(0001) AgCo2Sn4 surface [R-3m], film thickness 9.0 Å by r²SCAN -> calculated band gap 0.00 eV
BaLi2Mg2Si2 [R-3m] by HSE06 -> calculated band gap 0.00 eV
(0001) GeNiO3 surface [R-3], film thickness 13.6 Å by HISS -> calculated band gap 5.44 eV
(11-20) BaCuSb surface [P63/mmc], film thickness 9.1 Å by HSE06 -> calculated band gap 1.29 eV
KGeF2Cl [P21/m], (010) surface, 8.8 Å film by r²SCAN -> calculated band gap 4.15 eV
(110) Au4RhY5 surface [P4/mmm], film thickness 5.0 Å by HSE06 -> calculated band gap 0.00 eV
Ir2In5, (001) film, about 11 Å thick, with Zn for the outermost In by r²SCAN -> calculated band gap 0.00 eV
Cs2Bi2O5 [P1] by evGW0@r2SCAN -> calculated band gap 3.09 eV
(100) SnTa2 surface [I4/mmm], film thickness 8.8 Å by HSE06 -> calculated band gap 0.00 eV
CoNi3Pt2 [Pm] by HSE06 -> calculated band gap 0.00 eV
(010) Rb2SnTe4Zn2 surface [C2/m], film thickness 4.4 Å by HSE06 -> calculated band gap 2.07 eV
(100) AuNb8 surface [I4/mmm], film thickness 19.3 Å by HSE06 -> calculated band gap 0.00 eV
(110) AgAu8 surface [I4/mmm], film thickness 12.2 Å by r²SCAN -> calculated band gap 0.00 eV
(100) CaGaGePd2 surface [P4/nmm], film thickness 8.3 Å by HSE06 -> calculated band gap 0.00 eV
(001) AuPt4Sn surface [P21/m], film thickness 6.9 Å by PBEsol -> calculated band gap 0.00 eV
NbPd, slab model of the (101) surface, approx. thickness: 9 Å, orientation: {111} (parent cubic basis), substitution: Ta for outermost Nb by HSEsol -> calculated band gap 0.00 eV
AgHg2BSe4 [I-4], (100) surface, 11.5 Å film by HSE06 -> calculated band gap 1.17 eV
(010) BaInO5Ta surface [C2/c], film thickness 9.7 Å by HSE06 -> calculated band gap 2.41 eV
Zr2ZnSi [Amm2], (010) surface, 9.5 Å film by HSE06 -> calculated band gap 0.00 eV
BrC4IK2N4 [C2/m] by DSH -> calculated band gap 8.15 eV
(110) CoGaZr2 surface [P21/m], film thickness 9.1 Å by HSE06 -> calculated band gap 0.00 eV
(11-20) InSSbSn surface [R3m], film thickness 9.5 Å by HLE16 -> calculated band gap 1.00 eV
In4GaPAs4 [Cm], (010) surface, 6.3 Å film by HSE06 -> calculated band gap 1.02 eV
MgAu3Zn4 [C2/m] by BEEF-vdW -> calculated band gap 0.00 eV
Ru4NiAl3Ge2 [C2/m] by r2SCAN+rVV10 -> calculated band gap 0.00 eV
BaMnRhP2 [I-4m2], (100) surface, 3.9 Å film by HISS -> calculated band gap 0.00 eV
CdGaGeInN4 [I-4] by HSE06 -> calculated band gap 1.79 eV
Zr3IrGa5 [P-62m], (10-10) surface, 5.7 Å film by PBEsol -> calculated band gap 0.00 eV
In4Te3S [Fmm2] by HISS -> calculated band gap 0.45 eV
(10-10) rhombohedral Po surface, film thickness 8.2 Å by HSE06 -> calculated band gap 0.00 eV; vs measured: bulk Po (β, simple rhombohedral, R-3m): band gap = 0 eV (metallic, no gap)
Nb3S3Se3Ta [Pm] by PBEsol -> calculated band gap 0.00 eV
InSbTe3 [Pnma], 2D sheet, thickness of 4 layers by HSE06+D3(BJ) -> calculated band gap 0.92 eV